DFT results

At the r2SCAN+rVV10 level, YHoRb$_{2}$Se$_{4}$ in P2/m, no. 10 shows a mean electron effective mass of 0.54 m_e.